Calculated properties

HSE06 + spin-orbit coupling run on PtMgLa2O6 (R-3, #148), n-type conduction finished: thermopower at 600 K for a doping level of 1e+18 cm⁻³ = -732 μV K⁻¹, thermopower at 600 K for a doping level of 1e+19 cm⁻³ = -533 μV K⁻¹, thermopower at 600 K for a doping level of 1e+20 cm⁻³ = -336 μV K⁻¹, thermopower at 600 K for a doping level of 1e+21 cm⁻³ = -151 μV K⁻¹
HSE06 + spin-orbit coupling run on WCaSr2O6 (Fm-3m, #225), mobile holes (h⁺) finished: thermopower at 600 K for a doping level of 1e+18 cm⁻³ = 816 μV K⁻¹, thermopower at 600 K for a doping level of 1e+19 cm⁻³ = 618 μV K⁻¹, thermopower at 600 K for a doping level of 1e+20 cm⁻³ = 419 μV K⁻¹, thermopower at 600 K for a doping level of 1e+21 cm⁻³ = 223 μV K⁻¹